{"formula": "aqueous conversion of [Pt(SO4)2(H2O)2]²⁻ (square planar, singlet, ligand bound by 2 sulfuryl O) to [Pt(SO4)2]²⁻ (square planar, singlet, ligand bound by 4 sulfuryl O)", "case": "balanced by liquid water; ligand, in any protonation state: sulfate", "xc": "ωB97M-V/SMD//B3LYP-D4 with no outer waters", "remark": "not checked against measurements", "standard ΔG at 25 °C [kJ mol⁻¹]": 8.8}
{"formula": "aqueous conversion of [Ga(C3H4N2)2(OH)(H2O)3]²⁺ (octahedral, singlet, ligand bound by 2 ring N, protonated at ring N ×2) to [Ga(C3H4N2)2(OH)(H2O)2]²⁺ (trigonal bipyramidal, singlet, ligand bound by 2 ring N, protonated at ring N ×2)", "case": "balanced by liquid water; ligand, in any protonation state: pyrazole", "xc": "LC-ωPBE-D3(BJ)/SMD//B3LYP-D4 with no outer waters", "remark": "not checked against measurements", "standard ΔG at 25 °C [kJ mol⁻¹]": 7.2}
{"formula": "aqueous conversion of [RuO2(C3H3O4)(OH)(H2O)] (trigonal bipyramidal, triplet, ligand bound by 1 carboxyl O, protonated at carboxyl O) to [RuO2(C3H3O4)(OH)(H2O)] (trigonal bipyramidal, singlet, ligand bound by 1 carboxyl O, protonated at carboxyl O)", "case": "ligand, in any protonation state: malonate", "xc": "ωB97M-V/SMD//B3LYP-D4 with no outer waters", "remark": "not checked against measurements", "standard ΔG at 25 °C [kJ mol⁻¹]": 3.6}
{"formula": "aqueous conversion of [Bi(CH3N5)(OH)2(H2O)3]⁺ (distorted octahedral, singlet, ligand bound by 1 ring N, protonated at ring N) to [Bi(CH3N5)(OH)2(H2O)2]⁺ (square pyramidal, singlet, ligand bound by 1 ring N, protonated at ring N)", "case": "balanced by liquid water; ligand, in any protonation state: 5-aminotetrazolate", "xc": "r2SCAN-D4/SMD//B3LYP-D4 with no outer waters", "remark": "not checked against measurements", "standard ΔG at 25 °C [kJ mol⁻¹]": -11.5}
{"formula": "aqueous conversion of [Ce(H2PO2)(H2O)7]²⁺ (dodecahedral, doublet, ligand bound by 1 O) to [Ce(H2PO2)(H2O)6]²⁺ (pentagonal bipyramidal, doublet, ligand bound by 1 O)", "case": "balanced by liquid water; ligand, in any protonation state: hypophosphite", "xc": "PBE0-D3(BJ)/SMD//B3LYP-D4 with no outer waters", "remark": "not checked against measurements", "standard ΔG at 25 °C [kJ mol⁻¹]": 7.2}
{"formula": "the aqueous conversion of [Co(NH3)5(H2O)]²⁺ (octahedral, quartet) to [Co(NH3)5(H2O)]²⁺ (octahedral, doublet)", "xc": "ωB97M-V/SMD//B3LYP-D4 with 12 explicit outer waters and a learned potential's vibrations", "remark": "not checked against measurements; unsure by about 10 kJ/mol", "standard ΔG at 25 °C [kJ mol⁻¹]": 26.0}
{"formula": "aqueous conversion of [Ge(C4H5O5)(OH)3] (trigonal bipyramidal, singlet, ligand bound by 1 alcohol O and 1 carboxyl O, protonated at carboxyl O ×2) to [Ge(C4H4O5)(OH)2(H2O)] (trigonal bipyramidal, singlet, ligand bound by 1 alcohol O and 1 carboxyl O, protonated at carboxyl O)", "case": "balanced by liquid water; ligand, in any protonation state: L-malate", "xc": "ωB97M-V/SMD//B3LYP-D4 with 12 explicit outer waters and a learned potential's vibrations", "remark": "not checked against measurements; unsure by about 10 kJ/mol", "standard ΔG at 25 °C [kJ mol⁻¹]": 2.0}
{"formula": "aqueous conversion of [Ta(C5H8NO4)(OH)4(H2O)] (octahedral, singlet, ligand bound by 1 carboxyl O, protonated at amine N) to [Ta(C5H7NO4)(OH)3] (octahedral, singlet, ligand bound by 1 amine N and 2 carboxyl O)", "case": "balanced by liquid water; ligand, in any protonation state: L-glutamate", "xc": "LC-ωPBE-D3(BJ)/SMD//B3LYP-D4 with no outer waters", "remark": "not checked against measurements", "standard ΔG at 25 °C [kJ mol⁻¹]": -35.2}
{"formula": "aqueous conversion of [Ru(C3H2O4)(OH)(H2O)4]⁻ (octahedral, singlet, ligand bound by 1 carboxyl O) to [Ru(C3H2O4)(OH)(H2O)3]⁻ (octahedral, singlet, ligand bound by 2 carboxyl O)", "case": "balanced by liquid water; ligand, in any protonation state: malonate", "xc": "PBE0-D3(BJ)/SMD//B3LYP-D4 with no outer waters", "remark": "not checked against measurements", "standard ΔG at 25 °C [kJ mol⁻¹]": -17.2}
{"formula": "aqueous conversion of [Hf(C3H4O3)(H2O)6]²⁺ (dodecahedral, singlet, ligand bound by 1 alcohol O and 1 carboxyl O) to [Hf(C3H5O3)(OH)(H2O)5]²⁺ (dodecahedral, singlet, ligand bound by 1 alcohol OH and 1 carboxyl O, protonated at coordinated alcohol O)", "case": "balanced by liquid water; ligand, in any protonation state: L-lactate", "xc": "PBE0-D3(BJ)/SMD//B3LYP-D4 with no outer waters", "remark": "not checked against measurements", "standard ΔG at 25 °C [kJ mol⁻¹]": 6.8}
{"formula": "aqueous conversion of [Zr(C6H5O3)(OH)3(H2O)] (distorted octahedral, singlet, ligand bound by 1 carbonyl O and 1 phenolic O) to [Zr(C6H5O3)(OH)3] (trigonal bipyramidal, singlet, ligand bound by 1 carbonyl O and 1 phenolic O)", "case": "balanced by liquid water; ligand, in any protonation state: maltolate", "xc": "r2SCAN-D4/SMD//B3LYP-D4 with no outer waters", "remark": "not checked against measurements", "standard ΔG at 25 °C [kJ mol⁻¹]": 14.2}
{"formula": "the aqueous conversion of [Ba(C4H4O6)(H2O)6] (distorted tricapped trigonal prismatic, singlet, ligand bound by 2 alcohol OH and 1 carboxyl O, protonated at coordinated alcohol O ×2) to [Ba(C4H4O6)(H2O)5] (dodecahedral, singlet, ligand bound by 2 alcohol OH and 1 carboxyl O, protonated at coordinated alcohol O ×2)", "case": "balanced by liquid water; ligand, in any protonation state: L-tartrate", "xc": "PBE0-D3(BJ)/SMD//B3LYP-D4 with no outer waters", "remark": "not checked against measurements", "standard ΔG at 25 °C [kJ mol⁻¹]": -3.9}
{"formula": "aqueous conversion of [Hf(C6H4NO2)(OH)5]²⁻ (pentagonal bipyramidal, singlet, ligand bound by 1 carboxyl O and 1 ring N) to [Hf(C6H4NO2)(OH)5]²⁻ (octahedral, singlet, ligand bound by 1 carboxyl O)", "case": "ligand, in any protonation state: picolinate", "xc": "LC-ωPBE-D3(BJ)/SMD//B3LYP-D4 with no outer waters", "remark": "not checked against measurements", "standard ΔG at 25 °C [kJ mol⁻¹]": -5.0}
{"formula": "aqueous conversion of [Ge(C4H3O5)(OH)3]²⁻ (trigonal bipyramidal, singlet, ligand bound by 1 alcohol O and 1 carboxyl O) to [Ge(C4H3O5)(OH)3(H2O)]²⁻ (octahedral, singlet, ligand bound by 1 alcohol O and 1 carboxyl O)", "case": "balanced by liquid water; ligand, in any protonation state: L-malate", "xc": "ωB97M-V/SMD//B3LYP-D4 with 12 explicit outer waters and a learned potential's vibrations", "remark": "not checked against measurements; unsure by about 10 kJ/mol", "standard ΔG at 25 °C [kJ mol⁻¹]": 15.0}
{"formula": "aqueous conversion of [Cu(NH2OH)3(H2O)3]²⁺ (octahedral, doublet, ligand bound by 1 O on N and 2 amine N, protonated at O on N ×2 and amine N) to [Cu(NH2OH)3(H2O)2]²⁺ (square pyramidal, doublet, ligand bound by 1 O on N and 2 amine N, protonated at O on N ×2 and amine N)", "case": "balanced by liquid water; ligand, in any protonation state: hydroxylamine", "xc": "ωB97M-V/SMD//B3LYP-D4 with 12 explicit outer waters and a learned potential's vibrations", "remark": "not checked against measurements; unsure by about 10 kJ/mol", "standard ΔG at 25 °C [kJ mol⁻¹]": 3.0}
{"formula": "the aqueous conversion of [Hf(C6H12NO3)(OH)(H2O)2] (capped octahedral, singlet, ligand bound by 3 alcohol O and 1 amine N) to [Hf(C6H12NO3)(OH)(H2O)] (octahedral, singlet, ligand bound by 3 alcohol O and 1 amine N)", "case": "balanced by liquid water; ligand, in any protonation state: triethanolamine", "xc": "r2SCAN-D4/SMD//B3LYP-D4 with no outer waters", "remark": "not checked against measurements", "standard ΔG at 25 °C [kJ mol⁻¹]": 0.5}
{"formula": "aqueous conversion of [Y(C2H4NO2)2(H2O)4]⁺ (dodecahedral, singlet, ligand bound by 2 amine N and 2 carboxyl O) to [Y(C2H4NO2)(C2H5NO2)(OH)(H2O)4]⁺ (square antiprismatic, singlet, ligand bound by 1 amine N and 2 carboxyl O, protonated at amine N)", "case": "balanced by liquid water; ligand, in any protonation state: glycinate", "xc": "ωB97M-V/SMD//B3LYP-D4 with no outer waters", "remark": "not checked against measurements", "standard ΔG at 25 °C [kJ mol⁻¹]": 18.9}
{"formula": "aqueous conversion of [La(H2PO4)2(H2O)7]⁺ (tricapped trigonal prismatic, singlet, ligand bound by 2 phosphoryl O, protonated at phosphoryl O ×4) to [La(H2PO4)2(H2O)5]⁺ (dodecahedral, singlet, ligand bound by 3 phosphoryl O, protonated at phosphoryl O ×4)", "case": "balanced by liquid water; ligand, in any protonation state: phosphate", "xc": "ωB97M-V/SMD//B3LYP-D4 with no outer waters", "remark": "not checked against measurements", "standard ΔG at 25 °C [kJ mol⁻¹]": -7.0}
{"formula": "aqueous conversion of [Au(C3H2O4)(OH)(H2O)] (square planar, singlet, ligand bound by 2 carboxyl O) to [Au(C3H3O4)(OH)2(H2O)] (square planar, singlet, ligand bound by 1 carboxyl O, protonated at carboxyl O)", "case": "balanced by liquid water; ligand, in any protonation state: malonate", "xc": "LC-ωPBE-D3(BJ)/SMD//B3LYP-D4 with no outer waters", "remark": "not checked against measurements", "standard ΔG at 25 °C [kJ mol⁻¹]": 8.4}
{"formula": "aqueous conversion of [RuO2(C2H3O2)(OH)(H2O)] (trigonal bipyramidal, triplet, ligand bound by 1 carboxyl O) to [RuO2(C2H3O2)(OH)(H2O)] (trigonal bipyramidal, singlet, ligand bound by 1 carboxyl O)", "case": "ligand, in any protonation state: acetate", "xc": "PBE0-D3(BJ)/SMD//B3LYP-D4 with no outer waters", "remark": "not checked against measurements", "standard ΔG at 25 °C [kJ mol⁻¹]": 3.9}
{"formula": "aqueous conversion of [Hg(C3H3O4)(H2O)4]⁺ (distorted trigonal bipyramidal, singlet, ligand bound by 1 carboxyl O, protonated at carboxyl O) to [Hg(C3H3O4)(H2O)5]⁺ (octahedral, singlet, ligand bound by 1 carboxyl O, protonated at carboxyl O)", "case": "balanced by liquid water; ligand, in any protonation state: malonate", "xc": "ωB97M-V/SMD//B3LYP-D4 with no outer waters", "remark": "not checked against measurements", "standard ΔG at 25 °C [kJ mol⁻¹]": 6.9}
{"formula": "aqueous conversion of [Cu(C6H6NO6)(H2O)2]⁻ (octahedral, doublet, ligand bound by 1 amine N and 3 carboxyl O) to [Cu(C6H6NO6)(H2O)]⁻ (trigonal bipyramidal, doublet, ligand bound by 1 amine N and 3 carboxyl O)", "case": "balanced by liquid water; ligand, in any protonation state: nitrilotriacetate", "xc": "ωB97M-V/SMD//B3LYP-D4 with no outer waters", "remark": "not checked against measurements", "standard ΔG at 25 °C [kJ mol⁻¹]": -6.6}
{"formula": "aqueous conversion of [Bi(H2PO4)2(H2O)4]⁺ (distorted pentagonal pyramidal, singlet, ligand bound by 2 phosphoryl O, protonated at phosphoryl O ×4) to [Bi(H2PO4)2(H2O)5]⁺ (pentagonal bipyramidal, singlet, ligand bound by 2 phosphoryl O, protonated at phosphoryl O ×4)", "case": "balanced by liquid water; ligand, in any protonation state: phosphate", "xc": "LC-ωPBE-D3(BJ)/SMD//B3LYP-D4 with no outer waters", "remark": "not checked against measurements", "standard ΔG at 25 °C [kJ mol⁻¹]": 16.4}
{"formula": "the aqueous conversion of [Ru(C6H5O7)(H2O)3]⁻ (octahedral, singlet, ligand bound by 1 alcohol OH and 2 carboxyl O, protonated at coordinated alcohol O) to [Ru(C6H5O7)(H2O)4]⁻ (octahedral, singlet, ligand bound by 1 alcohol OH and 1 carboxyl O, protonated at coordinated alcohol O)", "case": "balanced by liquid water; ligand, in any protonation state: citrate", "xc": "ωB97M-V/SMD//B3LYP-D4 with no outer waters", "remark": "not checked against measurements", "standard ΔG at 25 °C [kJ mol⁻¹]": 35.8}